DFT results

Q: What does r²SCAN give for Ru segregated at the Σ3 (112)[1-10] symmetric tilt grain boundary in fcc Cu (solute at the Cu site with the most free volume, 1 atom per 0.63 nm²) (remark: this method missed its lab check)?
A: The segregation energy relative to a substitutional site in bulk Cu (negative = favorable segregation) is -0.08 eV.